DFT results

Crystal  Space group  Theory  Remark  Formation energy [eV per atom]
TiNbSb  I4mm  r2SCAN  -  -0.38
LuHOSe  P2₁/m, No. 11  PBEsol  -  -1.96
Hf₄Ti₃N₇  R3m, No. 160  r2SCAN+SOC  doubtful: it includes the strain energy of another functional's geometry  -1.88
Ga₄TeSe₂S  Pm, No. 6  PET-OMAD-S+D3(BJ) (machine-learned potential)  -  -0.48
Mo5Sn  Cmmm  PBEsol  -  0.14
In₄P₂AsSb  P3m1, No. 156  r2SCAN+SOC  doubtful: it includes the strain energy of another functional's geometry  -0.30
AlGa₃S₄I₄  Cm, No. 8  rev-vdW-DF2  doubtful: it includes the strain energy of another functional's geometry  -0.85
Y2ZrAs3  I4/mmm  r2SCAN+D3(BJ)  doubtful: it includes the strain energy of another functional's geometry  -1.66
TiS₃  Cmcm, No. 63  vdW-DF-cx  doubtful: it includes the strain energy of another functional's geometry  -1.19
FeCoPt₄Ni₃  Cm, No. 8  BEEF-vdW  doubtful: it includes the strain energy of another functional's geometry  -0.09
NdAlGe₂  P-3m1, No. 164  r2SCAN  -  -0.60
Mg₂Cd₃SSe₄  R3m, No. 160  LDA  doubtful: it includes the strain energy of another functional's geometry  -0.84
Ag₂IrCu₂₁  P2/m, No. 10  HSE06  -  0.05
Zn2Si2PSb2As  C2  r2SCAN  doubtful: it includes the strain energy of another functional's geometry  -0.13
Mn₁₀FeOs  P1, No. 1  OFR2  doubtful: it includes the strain energy of another functional's geometry  0.07
MoCo₂Ni  I-4m2, No. 119  PBEsol  -  -0.03